DFT results

GLLB-SC gives Rb2Sn2O3 in R-3m a calculated energy gap of 2.67 eV.